Compound & Symmetry & System & Method & Remark & Result \\
\hline
Ti$_{2}$Pt$_{2}$In & No. 127 & (100) slab, 3.7 Å film & vdW-DF-C09 & doubtful: it includes the strain energy of another functional's geometry & surface energy σ 2.18 J/m2 \\
Ga6PAs5 & P31m & Sn substituting for As (site 2 of 2), 1 in 15 & r2SCAN+D3(BJ)-ATM & doubtful & energy of substitution 1.89 eV \\
In$_{7}$AlPAs$_{7}$ & No. 25 & neutral P$_{In}$ center (site 4 of 7), 32-atom cell & PBEsol & - & mean outward relaxation of the nearest neighbours around the defect -0.136 Å; largest host-atom relaxation distance 0.155 Å \\
Ti$_{2}$MnSeS$_{5}$ & No. 8 & - & r2SCAN+rVV10 & - & volume per atom 19.5 Å^3/atom \\
BaPdI4O12 & P1 & Sn substituting for I (site 3 of 4), 25% Sn & PBEsol+SOC & - & total spin magnetic moment of the cell 0.992 μ_B; largest atomic spin magnetic moment 0.433 μ_B; max. abs. orbital moment on a single atom 0.131 μ_B \\
SrB4O7 & Pmn21 & Ge substituting for B (site 2 of 2), 1 in 16 & r²SCAN & doubtful: the cell isn't fully relaxed & energy of substitution 5.94 eV \\
MgCu$_{2}$SiS$_{2}$Te$_{2}$ & No. 42 & - & r²SCAN & - & direction-averaged hole mass m$_{h}$ (harmonic mean) 0.478 mₑ; Hill shear modulus 26.58 GPa; Hill-averaged Young's modulus 69.74 GPa; VRH Poisson's ratio 0.312; polycrystalline longitudinal sound velocity 4.619 km s⁻¹; transverse elastic wave velocity in the polycrystal 2.414 km s⁻¹ \\
NiVO$_{4}$ & No. 15 & (110) slab, 4.5 Å film & PET-OMat-S (machine-learned potential) & - & surface energy σ 0.32 J/m2 \\